C4H14F2N2O10P2U2 (P-1) | r²SCAN+rVV10 | energy above hull: 126 meV/atom | cohesive energy: 4.84 eV/atom | density: 3.77 g/cm³ | formation energy with spin-orbit coupling: -1.441 eV/atom
cubic Cs₄CaCd₃Br₁₂ (No. 229) | r²SCAN+rVV10 | field gradient's asymmetry (Cd): 0.00
tetragonal CaRhAl₅ (No. 123) | r²SCAN | absorption of a small sphere in water (400 to 700 nm): 16 μm²/μm³ | absorption of a small sphere in water (700 to 1350 nm): 5.2 μm²/μm³
rhombohedral Ca₂Au₁₇ (No. 166) | r²SCAN | states at Fermi level with spin-orbit coupling: 0.25 per eV per atom
RbTlGa2Cl8 (R-3) | r²SCAN+SOC | valence spin splitting: 0.00 meV | valence spin splitting coefficient α: 0.00 eV Å | conduction spin splitting: 0.00 meV | conduction spin splitting coefficient α: 0.00 eV Å
orthorhombic FeVO₄ (No. 63) | r²SCAN+U | mean electron mass: 3.10 m_e
orthorhombic La₄Cu₃Si (No. 25) | r²SCAN | electrons per atom (filled shells, La 5d): 2.3 | band centre from the Fermi level (filled shells, La 5d): -1.61 eV | electrons per atom (filled shells, La 4f): 0.1 | band centre from the Fermi level (filled shells, La 4f): -1.34 eV | electrons per atom (filled shells, Cu 3d): 9.7 | band centre from the Fermi level (filled shells, Cu 3d): -3.23 eV
4H hexagonal perovskite BaRhO₃ | r²SCAN (remark: metallic, and in good metals electrons carry most of the heat) | bulk over shear modulus: 2.30 | longitudinal sound speed: 5.28 km/s | transverse sound speed: 2.77 km/s | mean sound speed: 3.10 km/s | Debye temperature: 385 K | minimum lattice thermal conductivity: 1.0 W/(m K)